Computed values

formula, space group, case, method, remark, defect formation energy [eV]
Mg5In4Ga, P4/mmm, "neutral gallium-site vacancy (V_Ga), 40-atom cell, chemical potentials of the pure elements", r²SCAN+D3(BJ)-ATM, doubtful: it includes the strain energy of another functional's geometry, 0.76
Ta4NbW11, P-4m2, "neutral tantalum-site vacancy (V_Ta) (next to 8 W), 32-atom cell, chemical potentials of the pure elements", r²SCAN, -, 4.69
Zr4GaPN2, P-6m2, "neutral phosphorus-site vacancy (V_P), 32-atom cell, chemical potentials of the pure elements", r²SCAN+SOC, -, 3.18
Li2PdTeO6, R3, "neutral oxygen-site vacancy (V_O) (site 1 of 2), 40-atom cell, chemical potentials of the pure elements", SevenNet-0 (machine-learned potential), -, 1.37
Ga8N3P3Sb2, Pm, "neutral gallium-on-antimony antisite defect (Ga_Sb) (site 1 of 2), 32-atom cell, chemical potentials of the pure elements", LDA, doubtful: it includes the strain energy of another functional's geometry, 0.50
RuCo2Cu, I-4m2, "neutral Ru-on-Cu antisite, 36-atom cell, from the pure elements", r²SCAN+rVV10, -, 0.58
Cs2Ni3S4, Fmmm, "neutral sulfur-on-nickel antisite defect (S_Ni) (site 2 of 2), 36-atom cell, chemical potentials of the pure elements", SevenNet-l3i5 (machine-learned potential), -, 1.84
Ti2Rh6B, Fm-3m, "neutral titanium-site vacancy (V_Ti), 36-atom cell, chemical potentials of the pure elements", HSE, doubtful: it includes the strain energy of another functional's geometry, 5.16
fluorite-type AmO2, -, "neutral oxygen-site vacancy (V_O), Am-rich limit, 24-atom supercell", mBEEF, doubtful: it includes the strain energy of another functional's geometry, -2.30
K2TiRuO6, Fm-3m, "neutral titanium-site vacancy (V_Ti), 40-atom cell, chemical potentials of the pure elements", HSE, doubtful: it includes the strain energy of another functional's geometry, 10.03
Pt3Pd3GeSi2, P3, "neutral platinum-on-palladium antisite defect (Pt_Pd), 27-atom cell, chemical potentials of the pure elements", HSE, doubtful: it includes the strain energy of another functional's geometry, 0.27
YAg9Bi2, P-1, "neutral silver-on-bismuth antisite defect (Ag_Bi), 36-atom cell, chemical potentials of the pure elements", GGA-PBEsol, -, 0.40
Co5Ni4, I4/mmm, "neutral cobalt-site vacancy (V_Co) (next to 8 Co and 4 Ni), Co-rich limit, 27-atom supercell", r²SCAN, -, 1.73
cotunnite-type MnF2, Pnma, "neutral lithium in an interstitial position (Li_i), Mn-rich limit, 24-atom supercell", rMS-RPBEl, not the ground state; doubtful: it includes the strain energy of another functional's geometry, 1.89
Ag7Sn, Fm-3m, "neutral tin-on-silver antisite defect (Sn_Ag) (next to 10 Ag and 2 Sn), Sn-rich limit, 32-atom supercell", r²SCAN, -, 0.57
LaY3As4, Cmmm, "neutral arsenic-site vacancy (V_As) (next to 2 La and 4 Y), 48-atom cell, chemical potentials of the pure elements", LDA, doubtful: it includes the strain energy of another functional's geometry, 3.40
Mg2Zn5STe6, R3m, "neutral tellurium-site vacancy (V_Te) (site 6 of 6), 42-atom cell, chemical potentials of the pure elements", r²SCAN, "doubtful: the cells may differ in a second way, such as a distortion that only some of them made, so their differences needn't come from the stated change", 3.36
Au4In3Sb, I4/mmm, "neutral gold-on-antimony antisite defect (Au_Sb), 32-atom cell, chemical potentials of the pure elements", r²SCAN+SOC, doubtful: it includes the strain energy of another functional's geometry, 0.58
Ca2Ir4Ga3Sn, P-4m2, "neutral calcium-on-gallium antisite defect (Ca_Ga) (4-fold site), 30-atom cell, chemical potentials of the pure elements", AM05, doubtful: it includes the strain energy of another functional's geometry, 0.64
Pd2F5, P-1, "neutral F vacancy (site 5 of 5), 28-atom cell, F-rich", r²SCAN, -, 2.87
In5GaP5As, Pmm2, "neutral phosphorus self-interstitial (P_i), 24-atom cell, chemical potentials of the pure elements", MACE-MPA-0 (machine-learned potential), -, 2.12
Sr2CuNi3P4, P-4m2, "neutral Ni-on-P antisite (site 2 of 3), 30-atom cell, from the pure elements", GGA-PBEsol, -, 1.44
Y3Te2S2, P-1, "neutral yttrium-site vacancy (V_Y) (next to 3 S and 3 Te), 35-atom cell, chemical potentials of the pure elements", GGA-PBEsol, doubtful: it relaxed to a cell whose proportions differ from the given one's by over 8%, 3.53
Ta2W2S7Te, P3m1, "neutral tellurium-on-sulfur antisite defect (Te_S) (site 3 of 7), 36-atom cell, chemical potentials of the pure elements", rVV10, -, 1.34